Calculated properties

| Compound | Space group | System | Method | Result |
|---|---|---|---|---|
| Na2SnTeO6 | R3 | - | r2SCAN+D3(BJ)-ATM | lowest zone-center optical phonon frequency (negative if imaginary) 147.1 cm-1; orientationally averaged electronic relative permittivity εr,∞ 3.102; static refractive index n(0) averaged over directions 1.761; optical anisotropy Δn (ne − no) -0.195 |
| Ca2RuRhGe2 | P-4m2 | - | r2SCAN-L | theoretical energy band gap 0.00 eV |
| BrClH2K4 | P2/m | P = 4 GPa | r2SCAN+D3(BJ) | average volume per atom 23.1 A^3/atom |
| MgTiCuPt | F-43m | - | r2SCAN | ΔHf -0.57 eV/atom |